monoclinic NiPS3 [C2/m, no. 12] by LDA+U => net magnetic moment 0.0 μB/atom
cubic CsRbYTlCl6 [F-43m, no. 216] by rev-vdW-DF2 => calculated band gap 4.0 eV
safflorite (CoAs2) [Pnnm, no. 58], +1% [100] uniaxial strain by PBEsol => density of states within about 0.2 eV of the Fermi level 0.351 states/eV per atom
Sn3Si4Ge7 [R3m] by PBE => volume 25 Å³/atom
orthorhombic intermetallic Ag2NiSn [Pmmn, no. 59], at a pressure of 20 GPa by PBE => calculated band gap 0.0 eV
Ba2LaSbO6 [R-3], -1% biaxial strain in the (0001) plane by r2SCAN => volume 16 Å³/atom
trigonal ordered GaTe0.25Se0.75 [P3m1, no. 156] by vdW-DF-cx => calculated band gap 0.5 eV
tetragonal CsRbFCl [P4/mmm, no. 123] by PBEsol (remark: doubtful) => hole mass (harmonic mean over directions) 2.714 m_e
cubic TiSiO4 [F-43m, no. 216], in the unit cell of SnSiO4 by PBEsol => bulk modulus 81 GPa
orthorhombic perovskite BaTiO3, (010) plane strained biaxially by -1% by GW (G₀W₀@PBE) => calculated smallest direct gap 4.006 eV; vs lab value: unstrained BaTiO3 (P4mm): smallest direct gap = 3.05 eV (298 K, optical absorption)
ZrTiIr4 [F-43m], at 10 GPa by PBEsol => volume 16 Å³/atom
rhombohedral InBN2 [R3m, no. 160] by PET-OMat-S (machine-learned potential) => elastic constant C11 -212.0 GPa, elastic constant C12 532.2 GPa, elastic constant C13 103.6 GPa, elastic constant C33 490.1 GPa, elastic constant C44 43.22 GPa